Calculated properties

| compound | symmetry | system | functional | remark | result |
|---|---|---|---|---|---|
| orthorhombic copper tin telluride (Cu<sub>2</sub>SnTe<sub>3</sub>) | Imm2 | - | MS-B86bl | - | D(E) averaged from about 0.2 eV below to about 0.2 eV above E<sub>F</sub> 0.119 states/eV per atom |
| SrPt2In3 | Cmcm | (110) surface, 6.7 Å film | DFT-r2SCAN | doubtful | D(E) averaged from about 0.2 eV below to about 0.2 eV above E<sub>F</sub> 0.466 states/eV per atom |
| Sc4RhPt2Zn | R-3m | (10-10) surface, 5.3 Å film | DFT-HSE06 | - | D(E) averaged from about 0.2 eV below to about 0.2 eV above E<sub>F</sub> 0.592 states/eV per atom |
| monoclinic Nb-Pd compound NbPd (100) | C2/m | 18.1-Å-thick slab | DFT-r2SCAN | - | D(E) averaged from about 0.2 eV below to about 0.2 eV above E<sub>F</sub> 0.814 states/eV per atom |
| hexagonal titanium manganese gallium carbide (TiMnGaC) | P6<sub>3</sub>mc | (10-10) face, 12.8-Å-thick slab | DFT-r2SCAN | - | D(E) averaged from about 0.2 eV below to about 0.2 eV above E<sub>F</sub> 0.524 states/eV per atom; spin polarization P close to the Fermi level 26.70 %; max. atomic spin moment m<sub>s</sub> 3.333 μB |
| tetragonal Nb-Rh compound NbRh<sub>8</sub> | I4/mmm | - | r2SCAN+SOC | - | D(E) averaged from about 0.2 eV below to about 0.2 eV above E<sub>F</sub> 1.054 states/eV per atom |
| orthorhombic HfNb<sub>3</sub>CN<sub>2</sub> (100) | Imm2 | 11.0-Å-thick slab | DFT-PBEsol | - | D(E) averaged from about 0.2 eV below to about 0.2 eV above E<sub>F</sub> 0.516 states/eV per atom |
| orthorhombic niobium platinum germanide (NbPtGe) | Pnma | (001) face, 11.2-Å-thick slab | DFT-PBEsol | - | D(E) averaged from about 0.2 eV below to about 0.2 eV above E<sub>F</sub> 0.657 states/eV per atom |
| Ca3Mg3In2Ga | P-62m | - | HSE12 | doubtful | D(E) averaged from about 0.2 eV below to about 0.2 eV above E<sub>F</sub> 0.402 states/eV per atom |
| tetragonal Mg-Au-Zn compound Mg<sub>3</sub>AuZn<sub>2</sub> (110) | P4/mmm | 4.7-Å-thick slab | BEEF-vdW | doubtful | D(E) averaged from about 0.2 eV below to about 0.2 eV above E<sub>F</sub> 0.430 states/eV per atom |
| U2Ir2In | P4/mbm | (100) surface, 11.4 Å film | DFT-HSE06 | - | D(E) averaged from about 0.2 eV below to about 0.2 eV above E<sub>F</sub> 0.427 states/eV per atom; spin polarization P close to the Fermi level 17.89 %; max. atomic spin moment m<sub>s</sub> 2.222 μB |
| UCuSb2 | P4/nmm | (100) surface, 8.6 Å film | v2-sregTM | - | D(E) averaged from about 0.2 eV below to about 0.2 eV above E<sub>F</sub> 0.733 states/eV per atom; spin polarization P close to the Fermi level 46.18 %; max. atomic spin moment m<sub>s</sub> 2.517 μB |
| Ti3GaN | P4/mbm | (100) surface, 14.1 Å film | r2SCAN+SOC | - | D(E) averaged from about 0.2 eV below to about 0.2 eV above E<sub>F</sub> 0.854 states/eV per atom |
| tetragonal cobalt boride (Co<sub>2</sub>B) | I4/mcm | (100) face, 4.9-Å-thick slab | HISS | - | D(E) averaged from about 0.2 eV below to about 0.2 eV above E<sub>F</sub> 0.080 states/eV per atom; spin polarization P close to the Fermi level 99.94 %; max. atomic spin moment m<sub>s</sub> 1.784 μB |
| tetragonal Au-Pb compound AuPb<sub>3</sub> (101) | I-42m | 8.0-Å-thick slab | HSE12s | doubtful | D(E) averaged from about 0.2 eV below to about 0.2 eV above E<sub>F</sub> 0.387 states/eV per atom |
| tetragonal Pd-Au-Sn compound PdAuSn | I4mm | - | DFT-r2SCAN | - | D(E) averaged from about 0.2 eV below to about 0.2 eV above E<sub>F</sub> 0.352 states/eV per atom; average electron speed at the Fermi level 9.641 10⁵ m/s |
| tetragonal GeP | - | - | DFT-r2SCAN | - | D(E) averaged from about 0.2 eV below to about 0.2 eV above E<sub>F</sub> 0.193 states/eV per atom; average electron speed at the Fermi level 15.49 10⁵ m/s |
| orthorhombic tungsten rhenium sulfide (WReS<sub>4</sub>) | Pmmn | nanosheet, 2 layers thick | DFT-HSE06 | - | D(E) averaged from about 0.2 eV below to about 0.2 eV above E<sub>F</sub> 0.341 states/eV per atom |
| FePt2 | P63/mmc | - | DFT-HSE06 | - | D(E) averaged from about 0.2 eV below to about 0.2 eV above E<sub>F</sub> 0.363 states/eV per atom; spin polarization P close to the Fermi level -31.48 %; max. atomic spin moment m<sub>s</sub> 3.663 μB |
| manganese phosphide (Mn<sub>3</sub>P) | - | thin film exposing the (001) face, ~9 Å thick | DFT-PBEsol | not the ground state; doubtful | D(E) averaged from about 0.2 eV below to about 0.2 eV above E<sub>F</sub> 0.921 states/eV per atom; spin polarization P close to the Fermi level -12.15 %; max. atomic spin moment m<sub>s</sub> 2.853 μB |
| Sr2Au3Ga6 | P-62m | (10-10) surface, 13.6 Å film | HISS | - | D(E) averaged from about 0.2 eV below to about 0.2 eV above E<sub>F</sub> 0.298 states/eV per atom |
| tetragonal La<sub>2</sub>Y<sub>2</sub>Ge<sub>2</sub>O (100) | I4/mmm | 11.3-Å-thick slab | r2SCAN+D3(BJ)-ATM | - | D(E) averaged from about 0.2 eV below to about 0.2 eV above E<sub>F</sub> 0.876 states/eV per atom |
| tetragonal Mg-Ta-Pt compound MgTaPt<sub>2</sub> (110) | P4/mmm | 10.1-Å-thick slab | DFT-r2SCAN | doubtful | D(E) averaged from about 0.2 eV below to about 0.2 eV above E<sub>F</sub> 0.551 states/eV per atom |
| monoclinic Hf<sub>2</sub>TaSSe<sub>5</sub> | Cm | nanosheet, 2 layers thick | DFT-r2SCAN | - | D(E) averaged from about 0.2 eV below to about 0.2 eV above E<sub>F</sub> 0.314 states/eV per atom |